compound	symmetry	system	expt.	theory	result
orthorhombic molybdenum hemicarbide	-	uniaxial strain ε = +1.5% along [100]	unstrained Mo2C (alpha-Mo2C, orthorhombic, Pbcn): band gap 0 eV (a metal, no gap)	DFT (PBE)	calculated energy gap 0.0 eV
Cu1 Mg1 O2	Pm	-	-	DFT (PBE)	⟨d⟩ from the Cu site to its 4 NNs 1.990 Å